First-principles data

DFT (r2SCAN) run on Mn₂P₂PtRu(100) surface (Pmn2₁, #31), 7.3 Å thick film finished: net magnetization = 1.20 Bohr magnetons per atom
DFT (PBEsol) run on Fe₂NiO₃, (001)-oriented film, around 13 angstroms thick, outermost iron swapped out for chromium finished: net magnetization = 1.54 Bohr magnetons per atom
DFT (PBE) run on MoMn (Cmmm), (010) surface, 6.4 Å film (remark: doubtful) finished: net magnetization = 0.63 Bohr magnetons per atom
DFT (PBEsol) run on Ni(111) surface, 4.1 Å thick film finished: net magnetization = 0.66 Bohr magnetons per atom
PBE+D3(BJ) run on AsPS₆V₂ (Cm, #8) finished: net magnetization = 0.40 Bohr magnetons per atom
DFT (PBE) run on HfMo₂O₈Ti (P2, #3) finished: net magnetization = 0.32 Bohr magnetons per atom
r²SCAN+rVV10 run on cubic spinel CuO₄Rh₂ finished: net magnetization = 0.15 Bohr magnetons per atom
DFT (PBE) run on Mn₃Sn(0001) surface (P6₃/mmc, #194), 6.5 Å thick film finished: net magnetization = 2.49 Bohr magnetons per atom
DFT (PBEsol) run on CuNi(100) surface (C2/m, #12), 6.2 Å thick film finished: net magnetization = 0.22 Bohr magnetons per atom
DFT (LDA) run on AlFe, (110)-oriented film, around 8 angstroms thick, outermost aluminum swapped out for vanadium (remark: doubtful) finished: net magnetization = 0.21 Bohr magnetons per atom
DFT (PBE) run on AlPt, (110)-oriented film, around 13 angstroms thick, outermost aluminum swapped out for manganese finished: net magnetization = 0.72 Bohr magnetons per atom
r²SCAN+rVV10 run on α-Sr2VO4 (I4/mmm), (001) surface, 12.6 Å film finished: net magnetization = 0.14 Bohr magnetons per atom